WOBr3 (Immm)
functional: r²SCAN
electronic permittivity: 6.46

ScOI (P21/c)
functional: r²SCAN
electronic permittivity: 4.58

chalcopyrite silver thioaluminate
functional: r²SCAN
electronic permittivity: 5.26
lowest optical vibration at Γ: 37 cm⁻¹
highest vibration at Γ, with the longitudinal shift: 492 cm⁻¹
mean frequency of the polar vibrations: 230 cm⁻¹

K2WSe4 (Pnma)
functional: r²SCAN
electronic permittivity: 5.04